{"formula": "rhombohedral cesium strontium cadmium iodide Cs₂SrCdI₆", "sg": "R3", "case": "(11-29) facet", "xc": "r²SCAN+rVV10", "surface energy per unit area [J m-2]": 0.19}
{"formula": "hexagonal scandium beryllium carbide Sc₂Be₃C₃", "sg": "P6₃/mmc", "case": "(10-13) facet", "xc": "r²SCAN", "surface energy per unit area [J m-2]": 2.41}
{"formula": "triclinic Sr₂Ca₂MnTiGe₂O₁₂", "sg": "P1", "case": "(101) facet", "xc": "r²SCAN", "surface energy per unit area [J m-2]": 1.29}
{"formula": "triclinic Mg₂TiNbO₅N", "sg": "P1", "case": "(211) facet", "xc": "r²SCAN", "surface energy per unit area [J m-2]": 1.09}
{"formula": "monoclinic molybdenum manganese carbide MoMn₅C₃", "sg": "Cm", "case": "(20-1) facet", "xc": "r²SCAN", "surface energy per unit area [J m-2]": 1.85}
{"formula": "La6Gd2O11", "sg": "P-3m1", "case": "(01-12) surface", "xc": "r²SCAN", "surface energy per unit area [J m-2]": 0.95}
{"formula": "BaMgSbBr", "sg": "P4/nmm", "case": "(001) surface", "xc": "r²SCAN", "surface energy per unit area [J m-2]": 0.35}
{"formula": "orthorhombic intermetallic VMo", "sg": "Imma", "case": "(001) facet", "xc": "r²SCAN", "surface energy per unit area [J m-2]": 2.90}
{"formula": "orthorhombic cesium iron molybdenum oxide CsFeMoO₅", "sg": "P2₁2₁2₁", "case": "(010) facet", "xc": "r²SCAN", "surface energy per unit area [J m-2]": 0.48}
{"formula": "monoclinic AlClF₄", "sg": "P2₁/c", "case": "(101) facet", "xc": "r²SCAN", "surface energy per unit area [J m-2]": 0.23}
{"formula": "monoclinic hafnium titanium nitride Hf₅TiN₅", "sg": "C2/m", "case": "(101) facet", "xc": "r²SCAN", "surface energy per unit area [J m-2]": 1.68}
{"formula": "zinc-blende HgSe", "sg": "F-43m", "case": "(211) facet", "xc": "r²SCAN+rVV10", "surface energy per unit area [J m-2]": 0.31}
{"formula": "rhombohedral As", "sg": "R-3m", "case": "(0001) facet", "xc": "r²SCAN+rVV10", "surface energy per unit area [J m-2]": 0.18}
{"formula": "Sr2Ge3O8", "sg": "C2/m", "case": "(110) surface", "xc": "r²SCAN", "surface energy per unit area [J m-2]": 0.81}
{"formula": "trigonal titanium chromium aluminum nitride Ti₁₁CrAl₆N₆", "sg": "P31m", "case": "(2-1-11) facet", "xc": "r²SCAN", "surface energy per unit area [J m-2]": 2.01}
{"formula": "Nb2V3Ge", "sg": "R-3m", "case": "(11-20) surface", "xc": "GGA-PBEsol", "surface energy per unit area [J m-2]": 2.51}